Relaxed structures from a DFT study of the aqueous cleavage of the Si-Si bond of SiHF2-SiH3 (a cluster model of silicon) by HF2⁻ with NH4⁺; 3 further explicit waters, its parts already together

They can include metastable forms and fragments. Learned potentials proposed many of the starting structures.

The reactants' complex (4 F, 15 H, 1 N, 3 O and 2 Si atoms, singlet), relaxed in B3LYP-D4 in a continuum of water:
25
pbc="F F F"
F -0.078 1.666 3.216
Si 0.419 0.596 2.083
F 1.96 0.358 2.572
Si -0.8 -1.378 2.36
F -1.995 0.928 -1.107
F -2.204 1.108 1.2
N -0.843 -1.437 -1.698
O 1.312 -1.121 0.066
O 2.43 0.791 -1.48
O 0.132 2.092 -2.195
H 0.491 1.355 0.83
H 0.13 -2.469 2.758
H -1.799 -1.2 3.446
H -1.502 -1.778 1.12
H -2.119 1.033 0.168
H -1.443 -2.246 -1.507
H -1.368 -0.547 -1.511
H -0.005 -1.461 -1.069
H -0.543 -1.466 -2.678
H 1.83 -0.46 -0.465
H 2.98 1.413 -0.98
H 1.936 -1.822 0.304
H 1.615 1.303 -1.72
H 0.137 3.029 -1.951
H -0.673 1.715 -1.76

The products' complex (4 F, 15 H, 1 N, 3 O and 2 Si atoms, singlet), relaxed in B3LYP-D4 in a continuum of water:
25
pbc="F F F"
F -1.08 -0.794 1.78
Si -1.193 -1.286 0.218
F 0.082 -0.818 -0.692
Si -2.119 0.573 -3.459
F -2.006 0.175 -0.177
F -0.367 -2.738 0.622
N 0.874 1.43 2.068
O 2.315 -2.69 1.2
O -0.651 2.55 -0.04
O 3.036 -0.048 1.084
H -2.328 -2.066 -0.292
H -0.938 1.314 -2.959
H -3.353 1.098 -2.826
H -1.975 -0.873 -3.165
H 1.352 -2.756 1.031
H 1.189 2.109 2.767
H 0.218 0.77 2.502
H -0.164 2.669 -0.869
H 0.378 1.922 1.288
H 1.697 0.895 1.69
H 2.443 -3.072 2.082
H -1.191 1.744 -0.184
H -2.218 0.758 -4.93
H 2.789 -1.007 1.113
H 3.212 0.138 0.149

An intermediate (4 F, 15 H, 1 N, 3 O and 2 Si atoms, singlet), relaxed in B3LYP-D4 in a continuum of water:
25
pbc="F F F"
F 2.038 0.185 -1.587
Si 0.324 0.249 -2.041
F 0.178 1.651 -1.148
Si 0.01 -1.776 -0.886
F -1.364 0.382 -2.492
F 1.383 0.768 2.746
N 3.291 0.055 0.87
O -0.48 1.625 1.548
O -2.551 -0.03 1.605
O -3.564 0.269 -0.901
H 0.722 0.447 -3.451
H -1.403 -2.235 -0.812
H 0.524 -1.646 0.506
H 0.802 -2.856 -1.54
H -4.101 -0.478 -1.206
H 2.84 0.119 -0.067
H 3.619 -0.905 1.025
H 2.6 0.312 1.608
H 4.094 0.692 0.911
H -0.24 1.702 0.603
H -1.252 0.983 1.579
H 0.545 1.14 2.212
H -2.28 -0.953 1.726
H -2.79 0.289 -1.505
H -2.945 0.011 0.695

An intermediate (4 F, 15 H, 1 N, 3 O and 2 Si atoms, singlet), relaxed in B3LYP-D4 in a continuum of water:
25
pbc="F F F"
F -1.477 0.37 -0.48
Si -1.578 -1.478 -0.575
F -3.152 -1.343 -1.281
Si -0.531 -1.435 -2.721
F 0.107 -1.507 0.222
F -1.594 -3.212 -0.608
N -0.009 0.036 2.489
O 0.732 2.766 1.783
O 2.262 -0.151 -0.524
O 0.587 1.759 -0.624
H -2.137 -1.444 0.814
H -0.278 -0.076 -3.303
H -1.333 -2.14 -3.775
H 0.809 -2.108 -2.777
H 0.085 -0.561 1.638
H 0.269 1.015 2.279
H 0.659 2.227 0.27
H -0.281 1.215 -0.594
H -0.987 0.023 2.799
H 0.584 -0.332 3.242
H 0.107 3.479 1.993
H 1.568 -0.818 -0.302
H 2.645 -0.436 -1.369
H 1.605 3.098 2.049
H 1.34 1.051 -0.645

An intermediate (4 F, 15 H, 1 N, 3 O and 2 Si atoms, singlet), relaxed in B3LYP-D4 in a continuum of water:
25
pbc="F F F"
F 2.499 -1.911 -0.682
Si 1.657 -1.898 0.815
F 0.25 -1.728 -0.003
Si -3.079 0.406 -0.35
F 2.396 -0.468 1.185
F 0.799 -1.822 2.297
N 1.221 -0.239 -2.584
O -0.856 0.375 2.628
O -0.188 1.696 -1.047
O 0.771 1.758 1.282
H 2.238 -3.195 1.184
H -3.5 -0.96 -0.877
H -3.125 0.03 1.139
H -4.45 1.071 -0.394
H 1.778 -0.841 -1.95
H 0.533 -0.82 -3.077
H 0.718 0.495 -2.033
H 0.391 1.784 0.304
H 1.838 0.205 -3.274
H 0.063 1.24 1.86
H -0.397 -0.492 2.607
H -0.297 2.568 -1.464
H -1.147 1.329 -0.908
H -1.664 0.252 2.087
H 1.554 1.165 1.256
